Computed values

We ran r2SCAN+rVV10 on a F monomer on bare NiAl(110) (remark: not checked against measurements) and found that its adsorption energy relative to the free atom (negative = bound) is -4.657 eV.

When germanium adatom on a free-standing trigonal-prismatic (2H) MoTe2 monolayer is calculated with rev-vdW-DF2 (remark: not checked against measurements), the formation energy when neutral (from diamond-structure Ge) is 2.54 eV.

We ran r²SCAN on an O atom (bonded to 2 In and 1 Zn; 3.23 Å from the defect) at an O vacancy holding one H (charge -1; as H on metal; the missing O was bonded to 1 In, 1 Ga and 1 Zn; nearest metals In at 1.7 Å, Ga at 1.8 Å, Ga at 2.7 Å, Ga at 3.1 Å and In at 3.7 Å) in amorphous In-Ga-Zn oxide (In:Ga:Zn = 3:2:1) (remark: not checked against measurements; a learned potential made the glass; metals trap two of the electrons, and in HSE06 such forms are almost never as stable as charge +1; includes a lasting rearrangement of the glass; without the cell's charged background, about 0.2 eV higher per unit of positive charge; with the core hole its sign may differ) and found that its initial-state O 1s core-level shift (CLS) from the mean O binding energy in the defect-free film is -0.42 eV and its defect-induced initial-state shift in the O 1s binding energy of the same atom is 0.16 eV.

When the gas-phase ligand exchange CoCl2 + Si2H6 → CoHCl + SiH3SiH2Cl is calculated with ωB97X-D3(BJ), the newly formed Co–H bond distance in product 1 is 1.57 Å, the Mayer bond order of the new Co-H bond in the first product is 0.96, the charge on Co in the first product from Hirshfeld population analysis is 0.47 e, the distance between the newly bonded Si and Cl atoms in the second product is 2.06 Å, the Mayer bond order of the new Si-Cl bond in the second product is 1.11 and the Si Hirshfeld charge (reaction site, product 2) is 0.25 e.

When a short-circuited Ti(0001)/wurtzite ZnO(0001)/Ti(0001) capacitor (8 cation monolayers (ML), hcp Ti lattice-matched to the film by strain, one domain) is calculated with r2SCAN+rVV10 (remark: not checked against measurements; an electrode reconstructed; an interface reacted), the out-of-plane lattice strain in the center of the film relative to bulk under the same in-plane strain is 0.2 %.

We ran LAK on r2SCAN geometries on a Ga atom (bonded to 6 O; 3.66 Å from the defect) at an O vacancy with one H 2.8 Å away (charge -1; as H on metal; the missing O was bonded to 3 Ga; the metals nearest to the vacant site are Ga at 1.5 Å, Ga at 1.6 Å, Ga at 2.3 Å, Ga at 2.9 Å and Ga at 3.1 Å) in a-GaZnO (Ga:Zn = 5:1) (remark: such values missed their lab check; a learned potential made the glass; metals trap two of the electrons) and found that its ⁷¹Ga NMR quadrupolar coupling parameter C_Q is -21.4 MHz.

When the Si_Hf-Si_Hf complex in ferroelectric orthorhombic hafnium oxide (charge -1, spin 1/2, about C1 symmetry, nucleus: Hf with 7 O at 2.05 to 2.68 Å, 3.24 Å from the atom with the most spin) is calculated with DD-PBE0 on HSE06 geometries (remark: this charge is never the stable one; the electron may be partly the host's own; the isotropic part lacks core polarization), the isotropic hyperfine coupling constant of ¹⁷⁷Hf is 12.6 MHz and the ¹⁷⁷Hf anisotropic hyperfine parameter b (A∥ = a + 2b) is 0.82 MHz.

When the ligand transfer F* + BCl3 → Cl* + BFCl2, which hands Cl to a top Hf atom (originally bonded to 6 F) on HfOF2 in the amorphous phase (surface area of 1.39 nm² per cell) is calculated with transition-state theory on HSE06-D3(BJ)//r2SCAN+rVV10 (remark: r2SCAN+rVV10 missed its lab check on barriers; a lower path may exist; one site of one small amorphous model; the barrier may be largely the molecule's release from another site), the common logarithm of the reaction frequency per free site in s⁻¹ at 150 °C, gas supplied at 1 Torr is 1.5, the common logarithm of the reaction frequency per free site in s⁻¹ at 250 °C, gas supplied at 1 Torr is 1.4, the common logarithm of the reaction frequency per free site in s⁻¹ at 350 °C, gas supplied at 1 Torr is 1.4, the log10 of the unimolecular rate constant in s⁻¹ at 150 °C, adsorbed state to transition state is 5.7, the log10 of the unimolecular rate constant in s⁻¹ at 250 °C, adsorbed state to transition state is 7.0 and the log10 of the unimolecular rate constant in s⁻¹ at 350 °C, adsorbed state to transition state is 8.0.

We ran HISS on an N dangling bond (backed by two Si) with O in place of the N near the interface of Si3N4 on the polar faces of GaN (2.5 Å into the amorphous Si3N4 from interface 2, the N face, (000-1), of GaN against Si3N4) (remark: one site in one model; not checked against measurements) and found that its passivation reaction energy (negative if exothermic) exchanging atoms with O2 molecules and N2 molecules at a Fermi level at mid-gap of GaN is -4.38 eV.

When a Zn atom (bonded to 4 O; 3.88 Å from the defect) at an O vacancy (charge 0; the missing O was bonded to 3 Ga; nearest metals Ga at 1.6 Å, Ga at 1.7 Å, Zn at 3.4 Å, Zn at 3.4 Å and Ga at 3.5 Å) in amorphous Ga-Zn oxide (Ga:Zn = 2:1) is calculated with r²SCAN (remark: such values missed their lab check; a learned potential made the glass; includes a lasting rearrangement of the glass), the ⁶⁷Zn NMR quadrupolar coupling parameter C_Q is 19.8 MHz and the asymmetry parameter of the nuclear quadrupole interaction is 0.84.

When a surface Zn atom (bonded to 4 O; 1.3 Å below the adsorbate-free surface's top heavy atom; one of 4 alike) beside reacted GaEt3 (split into C4H10Ga (on O) and C2H5 (on Zn)) on hydroxylated wurtzite ZnO(0001), with 5.6 bridging OH per nm² (coverage 0.92 per nm²) is calculated with PBEsol ΔSCF on r2SCAN+rVV10 geometries (remark: its lab check passed, but had no case like this; the slab has an unscreened polarization field; the slab's own field lowers the top's lines by roughly 0.2 eV against the substrate's; other products may be lower), the binding energy offset of the zinc 2p3/2 photoemission peak from the substrate's own peak is 0.40 eV.

We ran LDA on SrTiO3 in the perovskite structure with 6 Ca and 6 Hf substituting for Sr and Ti, respectively, per 8 f.u. (SQS, no configurational averaging, zero stress, space group: P1, pseudocubic axes: a ≤ b ≤ c) (remark: not checked against measurements; the perovskite cell's tilts and polarity may come from its cation order; the cell is polar, so this may be a frozen ferroelectric's response; omits the quantum motion that keeps real SrTiO3 non-polar; includes local shifts around the defects) and found that its polarization P from ionic displacements and formal charges is 7.6 μC cm⁻².

We ran r2SCAN+rVV10 on one Kr atom in amorphous InGaZnO4 (at one cell's lowest site, centred 2.12 Å from the nearest atom of the undisturbed glass, closest contact Kr to Zn 2.74 Å, at rest) (remark: a learned potential made the glass; bonds of the glass change) and found that its net atomic charge on Kr (Bader) is 0.01 e, its maximum atomic displacement of the glass is 1.03 Å, its deformation energy of the glass is 0.45 eV and its residual strain energy after gas removal is 0.11 eV.

When cubic zinc-blende Al0.75Sc0.25N with 8.33% of the cations substituted by Zn and 8.33% by Ti (zero stress, one Al28Sc12Ti4Zn4N48 special quasirandom structure (SQS)) is calculated with r²SCAN (remark: not checked against measurements), the total energy difference with respect to the wurtzite phase is 96.2 meV per formula unit.

We ran PBEsol at r2SCAN's lattice on the point defect P_O in α-alumina (R-3c) (charge 0, C2 symmetry, atom: the defect's P, with 4 Al as neighbours) and found that its ωE (stiffest axis, all other atoms clamped) is 585 cm-1.

When a 5-layer stack of BN in Ab Bc Ab Ba Ab stacking (site order: bottom to top, uppercase = anion) is calculated with optB86b-vdW (remark: not checked against measurements; this method probably binds layers somewhat too strongly), the layer-layer binding energy per vdW interface is 25.46 meV Å⁻².